Calculated properties

compound & case & method & remark & (0/-1) charge transition level above the VBM of amorphous InGaZnO4 [eV] \\
\hline
near-interface Mg_Ga in an a-SiO2/a-InGaZnO4 stack & 2.7 Å into the amorphous InGaZnO4 from interface 1 & r2SCAN & one site in one model; a metastable level in HSE06; the glass itself may hold the carrier; the same calculation in HSE06 missed its lab check & 0.26 \\